Computed values

formula; symmetry; case; theory; remark; result
ZB AsGa; -; vacancy–Be defect pair (V_As–Be_Ga), magnetic moment 1 μB in charge state +1 and 0 μB in charge state 0, metastable configuration in charge states +1 and 0; HSE06; "one charge is never the lowest (negative U); one vibration describes it poorly; from an extrapolated curve; such values missed their lab check"; Huang–Rhys factor S for relaxation in charge state +1 from the geometry of charge state 0 74
wurtzite AlN; -; P substitutional on N, total spin moment of 0 μB in the +4 charge state and 1 μB in the +3 charge state; HISS; "it has rearranged away from the named sites; the same atoms are lower as another defect; a lower electronic state was found; an unsure charge correction; one vibration describes it poorly; such values missed their lab check"; "Huang–Rhys factor S for relaxation in charge state +4 from the geometry of charge state +3 29; effective phonon energy at charge +4, +4/+3 configuration coordinate 52 meV; Huang–Rhys factor S for relaxation in charge state +3 from the geometry of charge state +4 70; effective phonon energy at charge +3, +4/+3 configuration coordinate 39 meV; free-to-bound emission linewidth at 0 K (electron capture in charge state +4) 0.54 eV"
hexagonal BN; -; antisite N on the B sublattice, total spin moment of 0 μB in the 0 charge state and 1 μB in the -1 charge state; HISS; "a lower electronic state was found; the same atoms are lower as another defect; one vibration describes it poorly; from an extrapolated curve; such values missed their lab check"; Huang–Rhys factor S for relaxation in charge state -1 from the geometry of charge state 0 76
monoclinic Ga2O3; -; native O interstitial, M_tot = 0 μ_B at q = 0, M_tot = 1 μ_B at q = -1, metastable state at q = 0; HISS; "a lower electronic state was found; one charge is never the lowest (negative U); one vibration describes it poorly; from an extrapolated curve; such values missed their lab check"; Huang–Rhys factor S for relaxation in charge state -1 from the geometry of charge state 0 150
α-Al2O3; R-3c, #167; H–F defect pair (H_i–F_O), M_tot = 0 μ_B at q = +2, M_tot = 1 μ_B at q = +1, metastable state at q = +2; DD-r2SCAN; "one charge is never the lowest (negative U); the pair isn't bound at some charges; one vibration describes it poorly; such values missed their lab check"; "Huang–Rhys factor S for relaxation in charge state +2 from the geometry of charge state +1 35; effective phonon energy at charge +2, +2/+1 configuration coordinate 144 meV; effective phonon energy at charge +1, +2/+1 configuration coordinate 72 meV; full width at half maximum of the emission band at 0 K for hole capture at charge +1 0.72 eV"
zinc-blende CdTe; F-43m; Sb on Cd's site, net spin 0 μB at charge +1 and 1 μB at charge 0; HISS; "one vibration describes it poorly; such values missed their lab check"; "Huang–Rhys factor S for relaxation in charge state +1 from the geometry of charge state 0 82; effective phonon energy at charge +1, +1/0 configuration coordinate 10 meV; effective phonon energy at charge 0, +1/0 configuration coordinate 7 meV; full width at half maximum of the emission band at 0 K for hole capture at charge 0 0.16 eV"
sphalerite TeZn; -; Te monovacancy, total spin moment of 0 μB in the +2 charge state and 1 μB in the +1 charge state; r²SCAN; "one charge is never the lowest (negative U); one vibration describes it poorly; such values missed their lab check"; "Huang–Rhys factor S for relaxation in charge state +2 from the geometry of charge state +1 93; effective phonon energy at charge +2, +2/+1 configuration coordinate 10 meV; Huang–Rhys factor S for relaxation in charge state +1 from the geometry of charge state +2 55; effective phonon energy at charge +1, +2/+1 configuration coordinate 10 meV; full width at half maximum of the emission band at 0 K for hole capture at charge +1 0.22 eV"
B4 OZn; -; As substitutional on O, M_tot = 0 μ_B at q = +5, M_tot = 1 μ_B at q = +4, metastable state at q = +5; HISS; "it has rearranged away from the named sites; one charge is never the lowest (negative U); the same atoms are lower as another defect; an unsure charge correction; one vibration describes it poorly; from an extrapolated curve; such values missed their lab check"; Huang–Rhys factor S for relaxation in charge state +4 from the geometry of charge state +5 110
monoclinic HfO2; -; H–Ca defect pair (H_i–Ca_Hf), M_tot = 0 μ_B at q = +1, M_tot = 1 μ_B at q = 0, metastable state at q = 0; DD-r2SCAN; "one charge is never the lowest (negative U); one vibration describes it poorly; from an extrapolated curve; such values missed their lab check"; Huang–Rhys factor S for relaxation in charge state +1 from the geometry of charge state 0 41
alpha-quartz O2Si; -; Zr–Al defect pair (Zr_Si–Al_Si), M_tot = 2 μ_B at q = +1, M_tot = 1 μ_B at q = 0, metastable state at q = 0; DD-r2SCAN; "it has rearranged away from the named sites; the same atoms are lower as another defect; one vibration describes it poorly; such values missed their lab check"; "Huang–Rhys factor S for relaxation in charge state +1 from the geometry of charge state 0 47; effective phonon energy at charge +1, +1/0 configuration coordinate 32 meV; Huang–Rhys factor S for relaxation in charge state 0 from the geometry of charge state +1 73; effective phonon energy at charge 0, +1/0 configuration coordinate 34 meV"
hexagonal La2O3; P-3m1; Fe on La's site, net spin 4 μB at charge -1 and 3 μB at charge -2; HISS; "it has rearranged away from the named sites; a lower electronic state was found; one vibration describes it poorly; such values missed their lab check"; "Huang–Rhys factor S for relaxation in charge state -1 from the geometry of charge state -2 44; effective phonon energy at charge -1, -1/-2 configuration coordinate 38 meV; Huang–Rhys factor S for relaxation in charge state -2 from the geometry of charge state -1 66; effective phonon energy at charge -2, -1/-2 configuration coordinate 19 meV"
anatase TiO2; I41/amd; N on O's site, net spin 1 μB at charge +4 and 2 μB at charge +3, in a metastable form at charge +4; DD-r2SCAN; "it has rearranged away from the named sites; one charge is never the lowest (negative U); one vibration describes it poorly; from an extrapolated curve; such values missed their lab check"; Huang–Rhys factor S for relaxation in charge state +3 from the geometry of charge state +4 98
Si-I; -; O–In defect pair (O_i–In_Si), total spin moment of 1 μB in the 0 charge state and 0 μB in the -1 charge state; DD-r2SCAN; "the pair isn't bound at some charges; one vibration describes it poorly; from an extrapolated curve; such values missed their lab check"; Huang–Rhys factor S for relaxation in charge state 0 from the geometry of charge state -1 11
α-quartz GeO2; P3_121, #152; Mg substitutional on Ge, M_tot = 0 μ_B at q = 0, M_tot = 1 μ_B at q = -1, metastable state at q = -1; HISS; "it has rearranged away from the named sites; one vibration describes it poorly; from an extrapolated curve; such values missed their lab check"; Huang–Rhys factor S for relaxation in charge state -1 from the geometry of charge state 0 76
cubic In2O3; -; vacancy–Mg defect pair (V_In–Mg_In), 6-fold O-coordinated In site (mean distance 2.18 Å) and 6-fold O-coordinated In site (mean distance 2.19 Å), total magnetic moment 2 μB for q = 0 and 1 μB for q = -1; DD-r2SCAN; "one vibration describes it poorly; such values missed their lab check"; "Huang–Rhys factor S for relaxation in charge state 0 from the geometry of charge state -1 50; effective phonon energy at charge 0, 0/-1 configuration coordinate 25 meV; effective phonon energy at charge -1, 0/-1 configuration coordinate 29 meV"
zinc-blende GeSi; F-43m, #216; vacancy–P defect pair (V_Ge–P_Ge), ordered compound, not a random alloy, M_tot(q = 0) = 1 μB, M_tot(q = -1) = 0 μB; HISS; "the same atoms are lower as another defect; it has rearranged away from the named sites; a lower electronic state was found; one vibration describes it poorly; such values missed their lab check"; "Huang–Rhys factor S for relaxation in charge state 0 from the geometry of charge state -1 33; effective phonon energy at charge 0, 0/-1 configuration coordinate 13 meV; Huang–Rhys factor S for relaxation in charge state -1 from the geometry of charge state 0 22; effective phonon energy at charge -1, 0/-1 configuration coordinate 12 meV; free-to-bound emission linewidth at 0 K (electron capture in charge state 0) 0.07 eV"